Formula	System	Method	Remark	Maximum restoring force F_max on F [eV/Å]	Height of the F atom above its initial position when the force peaks [Å]	Exit angle relative to the surface normal as the fluorine breaks free [°]	Lateral translational energy of F upon detachment from the surface [eV]	Slab KE as F clears the surface [eV]	Largest displacement of any substrate atom when the fluorine atom breaks free of the surface [Å]
amorphous InGaZnO4 after 0.9 per nm² O-to-2 F replacements on the bare surface	recoil ejection of F from the surface, kick along the outward normal to the F atom, which has 1 F-In and 1 F-Ga bonds to the surface and is outermost, 1.16 nm² cell at 0 K, one trajectory after a recoil of 6.613 eV	r2SCAN molecular dynamics	a learned potential made the glass	3.08	0.80	18	0.12	0.36	0.31